Computed values

We ran PBEsol on Zn incorporated on the Si sublattice in tetragonal YRuPdSi2 [I-4m2] (sublattice concentration 1/10) and found that its substitution energy is 1.4 eV.

We ran PBEsol on a neutral vacancy on the C sublattice in orthorhombic Hf3SiC [Cmcm] (cell size N_atoms = 30) and found that its electronic density of states near the Fermi level (within about 0.4 eV) is 0.563 states/eV per atom.

When tetragonal Rh2Ni2AsP [P4mm] is calculated with OFR2 (remark: doubtful: the average over energy may be far from the value at the Fermi level itself, and can even change the other way), the electronic density of states near the Fermi level (within about 0.4 eV) is 0.227 states/eV per atom.

We ran r2SCAN on the tetragonal Sc2N(001) surface [I4_1/amd] (9.5 Å thick layer) and found that its E_surf is 1.3 J/m^2.

When Sb2Se2Te [R3m] is calculated with rVV10, the computed maximum gap around the Fermi energy is 0.289 eV and the computed E_gap (HOMO-LUMO) is 0.289 eV.

When BaVNiAs2 [I-4m2] is calculated with HSE06 (remark: doubtful), the computed E_gap is 0.0 eV.

We ran GW (G0W0 from r2SCAN) on the rhombohedral calcium nitride hydride(11-20) surface [R-3m] (3.5 Å thick layer) and found that its computed E_g (direct) is 2.505 eV.

When Bi incorporated on the Y sublattice (site 2 of 2) in monoclinic Y2ZnO4 [C2/m] (sublattice concentration 1/8) is calculated with r2SCAN+D3(BJ)-ATM, the computed maximum gap around the Fermi energy is 3.136 eV and the computed E_gap (HOMO-LUMO) is 3.136 eV.

We ran HISS on a neutral Al antisite on the Ag site (site 2 of 3) in tetragonal Ag3Al5 [P4mm] (cell size N_atoms = 32) and found that its electronic density of states near the Fermi level (within about 0.4 eV) is 0.271 states/eV per atom.

We ran PBEsol on the tetragonal TiPt3(100) surface [I4/mmm] (9.7 Å thick layer) and found that its electronic density of states near the Fermi level (within about 0.2 eV) is 0.819 states/eV per atom.

When a neutral Sr vacancy (10-fold site) in SrRuO3 [C2221] (40-atom cell, from the pure elements) is calculated with PBEsol, the energy of formation is 5.6 eV.

When Tl incorporated on the Pb sublattice in a sheet of PbZnSeTe (sublattice concentration 1/9) is calculated with HISS, the computed maximum gap around the Fermi energy is 1.337 eV and the max. atomic spin moment m_s is 0.160 Bohr magnetons.